Formula	Symmetry	Theory	Result
NaSmTe2	R-3m	r²SCAN	volumetric mass density 5.43 g/cm³; formation energy ΔE_cp relative to the most competing phases -104 meV per atom
CaNi2Ge2	#139	r2SCAN+rVV10	volumetric mass density 6.22 g/cm³; atomisation energy per atom 4.60 eV per atom; total DOS at the Fermi energy 0.586 per eV per atom